r2SCAN+rVV10 run on RbK(OH)₂ in I4/m finished: volumetric mass density = 3.22 g/cm3, energy above the lowest-energy combination of other phases = 23 meV per atom, cohesive energy = 3.47 eV per atom
DFT (r2SCAN) run on BaSn in Cmcm finished: volumetric mass density = 5.32 g/cm3, energy above the lowest-energy combination of other phases = -60 meV per atom, cohesive energy = 3.49 eV per atom, D(EF) = 0.25 per eV per atom
DFT (r2SCAN) run on Mn5Co3 in P4/mmm finished: volumetric mass density = 7.65 g/cm3, energy above the lowest-energy combination of other phases = 27 meV per atom, cohesive energy = 3.98 eV per atom, D(EF) = 0.55 per eV per atom
DFT (r2SCAN) run on Cr3Te4 in C2/m finished: volumetric mass density = 6.31 g/cm3, energy above the lowest-energy combination of other phases = -14 meV per atom, cohesive energy = 3.25 eV per atom, D(EF) = 0.32 per eV per atom
DFT (r2SCAN) run on MnNi₆Al in Fm3̄m finished: volumetric mass density = 8.15 g/cm3, energy above the lowest-energy combination of other phases = 16 meV per atom, cohesive energy = 4.62 eV per atom, D(EF) = 0.53 per eV per atom
r2SCAN+rVV10 run on HoICl₂ in C2/m finished: volumetric mass density = 4.47 g/cm3, energy above the lowest-energy combination of other phases = 10 meV per atom
DFT (r2SCAN) run on LiHgPS4 in I-4 finished: volumetric mass density = 3.68 g/cm3, energy above the lowest-energy combination of other phases = -1 meV per atom, cohesive energy = 3.05 eV per atom
DFT (r2SCAN) run on Dy₅Ni₂Sb in I4/mcm finished: volumetric mass density = 9.12 g/cm3, energy above the lowest-energy combination of other phases = 11 meV per atom, D(EF) = 0.76 per eV per atom